Simulation summary

a-InGaZnO$_{4}$ (cooling rate 270 K/ps), O atom (of a hydroxyl; neighbours Ga at 2.01 Å (which has 4 O), Zn at 2.09 Å (5 O), In at 2.23 Å (5 O); H at 0.975 Å; 0.98 Å from the defect) at an O vacancy holding two H (charge +2; as one H on metal and a hydroxyl; the missing O was bonded to 2 In, 1 Ga and 1 Zn; nearest metals Ga at 1.7 Å, Zn at 2.2 Å, In at 2.3 Å, In at 2.3 Å and In at 3.7 Å) / HSE06 on r²SCAN geometries (remark: such values missed their lab check; a learned potential made the glass) / quadrupole coupling C_Q of ¹⁷O: -5.87 MHz / field-gradient asymmetry η: 0.49